Simulation summary

- monoclinic K2HSBr (P21/m): r2SCAN calculated width of the largest electronic gap close to EF 4.045 eV, calculated E_gap (HOMO-LUMO) 4.045 eV